Computed values

[binary-encounter-Bethe (BEB) theory on G0W0 levels//ωB97X-D3(BJ)] gaseous Ga(iPr), name: isopropylgallium (remark: not checked against measurements): total electron-impact ionization cross section at 8 eV = 0.157 Å², total electron-impact ionization cross section at 10 eV = 0.731 Å², total electron-impact ionization cross section at 12 eV = 1.25 Å², total electron-impact ionization cross section at 15 eV = 2.79 Å², total electron-impact ionization cross section at 20 eV = 5.71 Å², total electron-impact ionization cross section at 30 eV = 9.57 Å²
[r2SCAN with half a core hole] amorphous In-Zn-O with In:Zn = 2:1, O atom (neighbours Zn at 2.10 Å (which has 4 O), In at 2.13 Å (5 O), In at 2.15 Å (6 O), In at 2.21 Å (6 O)), defect-free, quenched sample 2, 1 eV broadening, energy scale calibrated to ZnO's measured peak (remark: not checked against measurements; a learned potential made the glass): O K-edge σ_abs at peak 1 of 4 = 1.03 Mb, O K-edge absorption cross section at the 2nd of 4 peaks = 0.75 Mb, O K-edge XANES peak cross-section (peak 3 of 4) = 0.95 Mb, σ_peak (O K-edge, peak 4 of 4) = 0.39 Mb
[ωB97M-V/SMD//B3LYP-D4] HF2⁻-induced splitting of Si(GeH3)3-OH (SiGe model cluster) at its Si–O bond under aqueous conditions, 3 further explicit waters, etchant at 1 mol/L, associative path (remark: this method missed its lab check; the change with temperature is unreliable): maximum Gibbs energy rise from the reactants or any minimum to a later transition state at 80 °C = 60.4 kJ/mol, log10 of the per-bond transition state theory rate in s⁻¹ at 80 °C in 1 M etchant = 3.9
[r2SCAN] hydroxylated monoclinic HfO2(001), with 7.6 bridging OH per nm², then modified (added HCl: 7.6 per nm²), recoil ejection of HCl from the surface, kick along the outward normal to the group HCl as a whole, which has no covalent bonds to the surface and whose Cl is outermost, 1.06 nm² cell at 0 K: r(Cl–H) within the group, before the kick = 1.31 Å, H-Cl distance at its nearest contact with the surface (before the kick) = 2.12 Å, initial net Bader charge of the group = -0.01 e, net atomic charge from Bader analysis of the Cl atom about to be kicked = -0.42 e
[ωB97M-V/SMD//B3LYP-D4] aqueous-phase reaction of H2O with Si(OH)3-SiF3 (Si cluster model) that breaks the Si-Si bond, 3 further explicit waters, in pure water, associative path (remark: this method missed its lab check): electronic energy of the exit-channel complex relative to the separated-reactant asymptote = -160.1 kJ/mol
[optB88-vdW//rev-vdW-DF2] HCO/Ir(111) precovered with hfac at a density of 1.9 nm⁻², 1.61 nm² cell, hfac: hexafluoroacetylacetonate (remark: the same calculation in rev-vdW-DF2 missed its lab check on clean surfaces): formation energy referenced to gas-phase CH4, H2O and H2 = 1.13 eV
[r2SCAN+rVV10] clean MgO(100), Hf atom (bonded to 4 N, and to O of the surface) of intact adsorbed Hf(NEtMe)4, coverage 0.71 per nm²: minimum Hf–N bond length = 2.10 Å, longest Hf–N bond length = 2.16 Å, Hf–O bond length to the surface = 2.24 Å, height z (z = 0 at the top heavy atom of the adsorbate-free surface) = 2.6 Å
[dielectric-dependent range-separated hybrid r2SCAN] adsorbed Ni atom on an isolated WSe2 monolayer (2H polytype) with both in-plane lattice constants expanded by 4%: equilibrium charge state at midgap = 0.00 e, maximum stable defect charge q_max = 1 e, lowest stable charge state = 0.00 e
[ωB97M-V//r2SCAN+rVV10] β-Si3N4(0001) passivated by 6.0 NH2 and 6.0 NH per nm², etch step (*N)2(*NH)SiF + HF(g) + HF(g) → (*N)(*NH)SiF2 + *NH + HF(g) (HF breaking the Si-N back bond (to *N), with a second HF as the proton's relay), 1.50 nm² cell (remark: not checked against measurements; a proton is already shared or passed in the adsorbed state): total binding energy of the two co-adsorbed molecules before reaction (negative if bound) = -1.46 eV
[PBE0-D3(BJ)/SMD//B3LYP-D4] wet-etch step in which water, with the help of NH3(aq), cleaves the B-O bond of BF2-OSi(OH)3 (model cluster for borosilicate glass), 3 further explicit waters, etchant at 1 mol/L, associative path (remark: this method missed its lab check; no saddle was found, so a constrained structure stands in for it): Gibbs free energy of TS3 (B-O bond cleavage) relative to the separated reactants at 25 °C = 1.3 kJ/mol
[r2SCAN ΔSCF] amorphous In-Ga-O with In:Ga = 1:2, O atom (of a hydroxyl; neighbours Ga at 1.85 Å (which has 4 O), In at 2.35 Å (6 O), In at 2.49 Å (6 O); H at 1.013 Å; 1.01 Å from the defect) at interstitial H (charge +1; as a hydroxyl; nearest metals Ga at 2.4 Å, In at 2.8 Å, Ga at 2.8 Å, In at 3.0 Å and Ga at 3.1 Å) (remark: a learned potential made the glass; without the cell's charged background, about 0.2 eV higher per unit of positive charge): oxygen 1s core-level binding energy minus its mean value in the film without defects = 1.23 eV
[r2SCAN] amorphous Ga-Zn-O with Ga:Zn = 2:1, Ga atom (bonded to 4 O; 3.52 Å from the defect) at an O vacancy (charge +2; the missing O was bonded to 2 Ga and 2 Zn; nearest metals Ga at 2.2 Å, Zn at 2.4 Å, Ga at 2.4 Å, Zn at 2.7 Å and Zn at 2.8 Å) (remark: not checked against measurements; a learned potential made the glass; without the cell's charged background, about 0.2 eV higher per unit of positive charge; with the core hole its sign may differ): initial-state Ga 1s core-level shift (CLS) from the mean Ga binding energy in the defect-free film = -0.19 eV, Ga 1s BE shift (initial state only, same atom, defective minus pristine) = 0.09 eV